Task: estimate the DFT-HSE06 result for Ge1 Mn3 O12 Pr4 (P1̄, No. 2) (remark: 4f moments left out).
Answer: highest magnetic moment on any atom 4.12 μ_B, J_s 0.62 T and min(E_non-FM) − E_FM 4 meV per magnetic atom

Q: What does DFT-HSE06 give for Ni1 O6 Po1 Sr2 (Fm3̄m, No. 225)?
A: The highest magnetic moment on any atom is 1.70 μ_B and the J_s is 0.18 T.

Task: estimate the DFT-r2SCAN result for Eu1 Ir2 Si2 (I4/mmm, No. 139) (remark: the magnetic order is undecided).
Answer: highest magnetic moment on any atom 6.68 μ_B, J_s 0.00 T, abs(P(E_F)) 0.0 % and min(E_non-FM) − E_FM -2 meV per magnetic atom

Q: What does DFT-PBE give for ScCo2Ge (Fm-3m)?
A: The highest magnetic moment on any atom is 0.63 μ_B, the J_s is 0.23 T, the abs(P(E_F)) is 90 % and the min(E_non-FM) − E_FM is 21 meV per magnetic atom.